With r²SCAN+rVV10, we obtain for thallium aluminum tungsten oxide (TlAlW2O8) (#164) a bulk modulus of 51 GPa.
Calculations on a (011)-oriented surface of gadolinium gallium hafnium nitride (Gd2GaHf3N3) (#63) with r2SCAN meta-GGA yield a surface energy of 1.76 J/m².
Calculations on Sc4SbSe2 (Cmcm) with r2SCAN meta-GGA yield a theoretical band gap of 0.00 eV.
With r²SCAN+rVV10, we obtain for a (011)-oriented surface of mercury vanadium oxide (HgVO3) (#2) a surface energy of 0.41 J/m².
With G0W0 with spin-orbit coupling, we obtain for Ag2Hg2SiSe3S2 (#1) a theoretical band gap of 1.28 eV.
With r2SCAN meta-GGA, we obtain for AuBi intermetallic (#63) a volume of 24.3 Å³ per atom.
Calculations on Ba16SrCu8Te7O48 (#123) with r²SCAN+U yield a shear modulus of 49 GPa and a Young's modulus of 128 GPa.
With r²SCAN+rVV10, we obtain for KSr2ThCu3Zn (#156) a net magnetic moment of 0.00 μB per atom.
Calculations on hafnium tin oxide (Hf10SnO21) (#2) with r2SCAN meta-GGA yield a density of 9.72 g/cm³, an energy above competing phases of 33 meV/atom and a cohesive energy of 7.57 eV/atom.
With r²SCAN+rVV10, we obtain for BaSr2PtBO2N (#129) a formation energy of -1.96 eV per atom.
With r2SCAN meta-GGA, we obtain for Mn4Al3 intermetallic (#12) a formation energy of -0.17 eV per atom.
Calculations on NiAs2O6 (#162) with HSE06 hybrid DFT yield a formation energy of -1.32 eV per atom.
Calculations on Sc2HfC2Br (P63/mmc) with r2SCAN meta-GGA yield a mean surface energy of the equilibrium shape of 0.92 J/m², a share of the equilibrium shape on its main form of face of 59 %, a flatness of the equilibrium shape of 3.11, an elongation of the equilibrium shape of 1, a sphericity of the equilibrium shape of 0.74 and a formation energy of a 5 nm particle of -1.030 eV per atom.
With r2SCAN meta-GGA, we obtain for Cs6LiGa4NbS12 (C2) a net magnetic moment of 0.00 μB per atom.
Calculations on PbMoSbO4 (#84) with r²SCAN+U+rVV10 yield a mean surface energy of the equilibrium shape of 0.92 J/m², a share of the equilibrium shape on its main form of face of 38 %, a flatness of the equilibrium shape of 1, an elongation of the equilibrium shape of 1.13, a sphericity of the equilibrium shape of 0.94 and a formation energy of a 5 nm particle of -1.516 eV per atom.
Calculations on CsY6Ni3Si3Cl6 (#189) with r²SCAN+rVV10 yield a volume of 26.4 Å³ per atom.
Calculations on ordered Sc0.25Ga0.75N (#8) with r2SCAN meta-GGA yield a bulk modulus of 178 GPa.
With HSE06 hybrid DFT, we obtain for zinc aluminum tin phosphide (ZnAl2SnP4) (#82) a theoretical band gap of 2.05 eV.
Calculations on the (112) surface of NaTe2 (I4/mcm) with r2SCAN meta-GGA (remark: perhaps lowered by a distortion) yield a surface energy of 0.17 J/m².
With r²SCAN+rVV10, we obtain for the (101) surface of AcCuAs2 (P21/m) a work function of 4.23 eV.
With r2SCAN meta-GGA, we obtain for olivine-type CaMnGeO4 a formation energy of -2.32 eV per atom.
With r2SCAN meta-GGA, we obtain for a (12-32)-oriented surface of SrCu6HgIn6O14 (#148) a surface energy of 0.70 J/m².
With r²SCAN+rVV10, we obtain for indium gallium sulfide (In2Ga4S9) (#118) a shear modulus of 20 GPa and a Young's modulus of 50 GPa.
With r2SCAN meta-GGA, we obtain for Pt6ZnAl (P4/mmm) a formation energy of -0.54 eV per atom.